Simulation summary

Task: estimate the HSE06 result for a (110)-oriented surface of Bi₂Si₂O₇ in C2/m (16.7 Å film).
Answer: surface energy γ 0.56 J/m2

Q: What does PET-MAD-S 1.6 (machine-learned potential) give for a (110)-oriented surface of BiCuCa in F4̄3m (4.7 Å film)?
A: The surface energy γ is 0.79 J/m2.

Task: estimate the SevenNet-0 (machine-learned potential) result for a (101̄1)-oriented surface of AlTi in R3̄m (10.0 Å film).
Answer: surface energy γ 1.25 J/m2

Task: estimate the HSE03 result for the (10-10) surface of kotulskite (PdTe) in P63/mmc (14.4 Å film) (remark: doubtful: it includes the strain energy of another functional's geometry).
Answer: surface energy γ 0.41 J/m2

Task: estimate the TM result for a (110)-oriented surface of GaMn₂Mo in P4/mmm (4.2 Å film) (remark: doubtful: it includes the strain energy of another functional's geometry).
Answer: surface energy γ 2.13 J/m2

Q: What does r2SCAN give for a (100)-oriented surface of ZnHgTe₂ in Pmn2₁ (6.6 Å film)?
A: The surface energy γ is 0.23 J/m2.

Task: estimate the HSEsol result for a (101)-oriented surface of Zn₂GeTe₄ in I4̄2m (21.3 Å film) (remark: doubtful: it includes the strain energy of another functional's geometry).
Answer: surface energy γ 0.28 J/m2

Q: What does r2SCAN give for a (010)-oriented surface of In₅Ir₂Ba in Immm (11.8 Å film)?
A: The surface energy γ is 0.84 J/m2.